silicon-XII, neutral lattice vacancy (V(Si)) (site 1 of 2), 32-atom cell, μ_i = μ_i(pure element) by MACE-MPA-0 (machine-learned potential) => formation energy 0.94 eV
HfZrCN in #160, neutral nitrogen vacancy (V(N)), 28-atom cell, μ_i = μ_i(pure element) by PBEsol => formation energy 3.29 eV
ScNbInC in #186, neutral niobium vacancy (V(Nb)), 32-atom cell, μ_i = μ_i(pure element) by LDA (remark: doubtful: it includes the strain energy of another functional's geometry) => formation energy 5.20 eV
TiGaAl in #109, neutral aluminum vacancy (V(Al)) (next to 2 Al, 4 Ga and 6 Ti), 24-atom cell, μ_i = μ_i(pure element) by PBEsol => formation energy 1.96 eV
Ti2GaAl in Cmmm, neutral Ga-on-Al antisite, 32-atom cell, from the pure elements by PET-OMAD-S (machine-learned potential) => formation energy -0.25 eV
CdHgSSe in #160, neutral cadmium vacancy (V(Cd)), 28-atom cell, μ_i = μ_i(pure element) by r2SCAN => formation energy 3.63 eV
SnPb₃S₄ in #65, neutral sulfur vacancy (V(S)) (next to 5 Pb and 1 Sn), 32-atom cell, μ_i = μ_i(pure element) by PBEsol => formation energy 2.01 eV
CsCl-type cesium hydride in #221, neutral interstitial cesium (Csᵢ), supercell size: 32 atoms, chemical potential limit: Cs-rich by PBE+D3(BJ) (remark: doubtful: it includes the strain energy of another functional's geometry) => formation energy 3.27 eV
MgCd2ZnO4 in Pm, neutral Zn-on-Cd antisite (site 1 of 2), 32-atom cell, from the pure elements by PET-OMAD-S (machine-learned potential) => formation energy -0.85 eV
cadmium metaarsenate in #162, neutral arsenic vacancy (V(As)), 27-atom cell, μ_i = μ_i(pure element) by SevenNet-0 (machine-learned potential) => formation energy 10.88 eV
Nb3Ag in P2/m, neutral Nb vacancy (site 1 of 2), 32-atom cell, Nb-rich by PBEsol => formation energy 2.30 eV
α-quartz germanium oxide, neutral oxygen vacancy (V(O)), supercell size: 27 atoms, chemical potential limit: Ge-rich by LDA (remark: doubtful: it includes the strain energy of another functional's geometry) => formation energy 0.71 eV
Ta₂TiMoS₈ in #25, neutral tantalum vacancy (V(Ta)) (site 2 of 2), 24-atom cell, μ_i = μ_i(pure element) by r2SCAN+D3(BJ) => formation energy 5.91 eV
Sc₂MgO₄ in #227, neutral magnesium vacancy (V(Mg)), 28-atom cell, μ_i = μ_i(pure element) by MACE-MPA-0 (machine-learned potential) => formation energy 7.99 eV
ordered Ge₀.₈₇₅Si₀.₁₂₅ in #156, neutral interstitial fluorine atom (Fᵢ), supercell size: 32 atoms, chemical potential limit: Si-rich by TPSS (remark: doubtful: it includes the strain energy of another functional's geometry) => formation energy -2.10 eV
ordered Hf₀.₇₅Ti₀.₂₅N in #221, neutral titanium vacancy (V(Ti)), 32-atom cell, μ_i = μ_i(pure element) by PBEsol (remark: doubtful: it includes the strain energy of another functional's geometry) => formation energy 2.25 eV